Computed values

TASK gives InAsSe3 (Pnma) a calculated TASK lowest direct band gap minus fundamental band gap of 0.14 eV.